EV93 gives CScSeY in R3m, rhombohedral (remark: doubtful: the gap is so narrow that the bands may be inverted) an effective mass of electrons of 0.29 m_0.
HSE predicts that a neutral Mg vacancy (next to 1 Ga, 10 Mg and 1 Zn) in Mg6ZnGa in C2/m (32-atom cell) has an average DOS within approximately ±0.4 eV of the Fermi level of 0.351 states/eV per atom.
DFT-LDA gives an Ir-for-Nb substitution in m-LaNbO4 (1/4 substitution) (remark: doubtful: it includes the strain energy of another functional's geometry) a substitutional energy of 8.2 eV.
r²SCAN gives beta-O3Te(10-10) (d_slab = 7.2 Å) an electron affinity (EA) of 7.3 eV.
TPSS predicts that Ti2Al5 in I4/mmm has an average DOS within approximately ±0.4 eV of the Fermi level of 0.688 states/eV per atom.
TM gives vacancy-ordered double perovskite Cl6K2Ti(111) (d_slab = 16.9 Å) a computed minimum direct band gap of 2.376 eV.
WC gives a Na-for-Sr substitution (site 1 of 2) in BaCuSr2 in R3m, rhombohedral (1/14 substitution) an average DOS within approximately ±0.4 eV of the Fermi level of 0.836 states/eV per atom.
DFT-LDA gives a neutral Br-on-Cl antisite in BrCl in Cmcm (32-atom cell) a computed largest Eg near the Fermi energy of 1.526 eV and a computed gap between the highest occupied and lowest unoccupied levels of 1.526 eV.
r²SCAN predicts that IrZr3(100) in I-42m, tetragonal (d_slab = 13.3 Å) has an average DOS within approximately ±0.2 eV of the Fermi level of 1.159 states/eV per atom.
HSE predicts that Ba4Bi2S(100) in C2/m, monoclinic (d_slab = 12.3 Å) has an E_surf of 0.5 J/m^2.
r²SCAN gives Co5Si3 in P63/mcm, hexagonal a lattice parameter a of 6.606 Å and a unit-cell edge length c of 4.628 Å.
PBEsol+D3(BJ) gives the (010) surface of Ga3Al2P2Sb3 in Cm (4.1 Å film) an electron affinity (EA) of 3.6 eV.